P on In's site near the interface of Al2O3 on In-terminated InP(001), 0.9 Å into the InP from interface 1, the upper cation-terminated (001) face of InP against Al2O3, at a site bonded to 3 O + 2 P by HISS (remark: one site in one model; the same calculation in HSE06 missed its lab check) => transition level above valence band of InP (0/-1) 1.18 eV
interstitial H near the interface of HfO2 on In-terminated InP(001), 0.1 Å into the amorphous HfO2 from interface 2, the lower cation-terminated (001) face of InP against HfO2, bonded to 1 O at charge +1, bonded to 1 O at charge -1 by HSE (remark: one site in one model; one charge is only metastable; the H stays a proton, with its electrons on the stack's own atoms; this method missed its lab check) => transition level above valence band of InP (+1/0) 1.84 eV, transition level below conduction band of InP (+1/0) -0.52 eV, transition level above valence band of amorphous HfO2 (+1/0) 3.38 eV, transition level below conduction band of amorphous HfO2 (+1/0) 2.17 eV